Calculated properties

* NbFeP (space group #62), (010) surface plane, 5.3 Å thick layer: LDA total magnetic moment per atom 0.16 Bohr magnetons per atom
* Al2VO5 (space group Cmcm): PBEsol total magnetic moment per atom 0.12 Bohr magnetons per atom
* Co₂Al₃ (space group #139): HSE06 total magnetic moment per atom 0.25 Bohr magnetons per atom
* Fe7InN2 (space group Fm-3m): r2SCAN total magnetic moment per atom 1.76 Bohr magnetons per atom